DFT results

- β-WB (Cmcm), (100) surface, 9.5 Å film: r²SCAN surface energy 3.83 J/m²
- RaSnF6 (R-3), (11-20) surface, 3.8 Å film: HISS+SOC (remark: doubtful: it includes the strain energy of another functional's geometry) surface energy 0.24 J/m²
- Pt1 V3 Zr2 (P6_3/mmc), (10-10) face, 13.2 Å film: HSEsol (remark: doubtful: it includes the strain energy of another functional's geometry) surface energy 2.58 J/m²
- Ge1 Nb5 (Cmmm), (010) face, 6.8 Å film: vdW-DF3-opt1 (remark: doubtful: it includes the strain energy of another functional's geometry) surface energy 2.80 J/m²
- B1 Bi2 Pd6 (Fm-3m), (111) face, 4.8 Å film: GGA-PBEsol surface energy 0.94 J/m²
- LiBC (P63/mmc), (11-20) surface, 4.1 Å film: MACE-MPA-0 (machine-learned potential) surface energy 2.67 J/m²
- Fe2 Ni1 Pt1 (I-4m2), (100) face, 3.7 Å film: HSE (remark: doubtful: it includes the strain energy of another functional's geometry) surface energy 1.99 J/m²
- N2 Ti1 V2 W1 (Imm2), (100) face, 7.9 Å film: GGA-PBEsol surface energy 2.31 J/m²
- Br1 K3 O1 (P4/mbm), (100) face, 10.9 Å film: r2SCAN+D4 surface energy 0.33 J/m²
- RbScS2 (R-3m), (11-20) surface, 5.7 Å film: r²SCAN surface energy 0.64 J/m²
- Al3 As5 B2 (R3m), (11-20) face, 3.7 Å film: rev-vdW-DF2 (remark: doubtful: it includes the strain energy of another functional's geometry) surface energy 0.60 J/m²
- Au4In2SnSb (I4/mmm), (100) surface, 8.4 Å film: HISS (remark: doubtful: it includes the strain energy of another functional's geometry) surface energy 0.40 J/m²
- Au1 Sr2 (Pnnm), (001) face, 4.5 Å film: BLYP (remark: doubtful: it includes the strain energy of another functional's geometry) surface energy 0.37 J/m²
- RuAl2 (Fddd), (010) surface, 10.0 Å film: MACE-MPA-0 (machine-learned potential) surface energy 1.97 J/m²
- Eu1 Fe2 P2 (I4/mmm), (101) face, 3.5 Å film: GGA-PBEsol surface energy 1.96 J/m²
- Ag1 Ni1 Pt4 (P4/mmm), (101) face, 10.7 Å film: GGA-PBEsol surface energy 2.06 J/m²
- As1 Au1 K1 Rb1 (Ama2), (110) face, 7.3 Å film: vdW-DF3-opt1 (remark: doubtful: it includes the strain energy of another functional's geometry) surface energy 0.53 J/m²
- Cu1 Ni1 Si1 Sr1 (R3m), (11-20) face, 8.1 Å film: SevenNet-0 (machine-learned potential) surface energy 0.88 J/m²
- O2 Pb1 (Pnnm), (001) face, 8.5 Å film: r²SCAN surface energy 1.38 J/m²
- S3 Te1 Zn4 (R3m), (11-20) face, 9.8 Å film: Stillinger-Weber (force field) surface energy 0.91 J/m²
- Ba1 In6 Pt4 (I-42m), (001) face, 10.0 Å film: r²SCAN surface energy 1.04 J/m²
- Cu1 Ga1 Y2 (P4/mmm), (110) face, 9.7 Å film: GGA-PBEsol surface energy 1.16 J/m²
- SrAu2Ga2Sn (P-3m1), (11-20) surface, 4.5 Å film: GGA-PBEsol surface energy 0.69 J/m²
- La5RuSe4 (I4/m), (100) surface, 9.5 Å film: r²SCAN surface energy 0.87 J/m²
- Ga1 Mg1 Pd1 (Pnma), (010) face, 6.3 Å film: HSE (remark: doubtful: it includes the strain energy of another functional's geometry) surface energy 1.13 J/m²
- Co1 Ni1 Pd1 (C2/m), (100) face, 15.9 Å film: PET-OMat-S (machine-learned potential) surface energy 1.75 J/m²
- As1 Ga2 In2 N3 (R3m), (11-20) face, 8.9 Å film: rev-vdW-DF2 (remark: doubtful: it includes the strain energy of another functional's geometry) surface energy 0.84 J/m²
- InGaAl2O6 (C2/c), (001) surface, 10.4 Å film: r²SCAN surface energy 1.16 J/m²
- Au4 Cu2 Zn3 (C2/m), (010) face, 5.7 Å film: GGA-PBEsol surface energy 1.35 J/m²
- Mg1 Pb2 S2 Se1 (P3m1), (11-20) face, 8.1 Å film: r²SCAN surface energy 0.30 J/m²
- Ag5Cu4 (Fmm2), (010) surface, 11.8 Å film: SCAN+rVV10 (remark: doubtful: it includes the strain energy of another functional's geometry) surface energy 1.35 J/m²
- B2 Co2 Mg1 (I4/mmm), (100) face, 5.1 Å film: SevenNet-l3i5 (machine-learned potential) surface energy 2.34 J/m²